Pt(111)/Pca2_1-Hf₀.₅Zr₀.₅O₂(111)/Pt(111) junction in short circuit, 6 cation planes thick, ordered alloy, fcc Pt strained to fit the film, abrupt single-domain model, polarization counted from cubic fluorite, with 1 O removed for each outermost cation at its top interface by RPBE on r2SCAN+rVV10 geometries (remark: not checked against measurements; an electrode reconstructed) => shift in the average of the top and bottom electron barriers on switching the polarization from down to up -0.28 eV, energy difference between polarization states (up minus down) 0.53 J/m²
Rh(111)/Pca2_1-Hf₀.₅Zr₀.₅O₂(111)/Rh(111) junction in short circuit, 6 cation planes thick, ordered alloy, fcc Rh strained to fit the film, abrupt single-domain model, polarization counted from cubic fluorite, with 1/2 O added and 1/2 H added for each outermost cation at its top interface by TASK on r2SCAN+rVV10 geometries (remark: not checked against measurements) => shift in the average of the top and bottom electron barriers on switching the polarization from down to up 0.12 eV
MFM capacitor at V = 0 (film: Pca21 Hf₀.₅Zr₀.₅O₂ (001), both electrodes: RuO₂ (100) with O termination), 8 cation planes thick, ordered alloy, rutile RuO2 strained to fit the film, abrupt single-domain model, polarization counted from cubic fluorite, with 1/2 O removed and 1/2 F added for each outermost cation at its top interface by r2SCAN+rVV10 (remark: not checked against measurements; an electrode reconstructed; sensitive to spin) => shift in the average of the top and bottom electron barriers on switching the polarization from down to up 0.32 eV
a shorted capacitor of polar (Pca21) Hf0.5Zr0.5O2 (001) between Si-ended CoSi2(001) electrodes, 8 cation planes thick, ordered alloy, fluorite-type CoSi2 strained to fit the film, abrupt single-domain model, polarization counted from cubic fluorite, with 1/2 F added for each outermost cation at its top interface by LDA on r2SCAN+rVV10 geometries (remark: not checked against measurements; the electrode is strained by up to 5.1%; an electrode reconstructed) => shift in the average of the top and bottom electron barriers on switching the polarization from down to up -0.02 eV, energy difference between polarization states (up minus down) 0.47 J/m²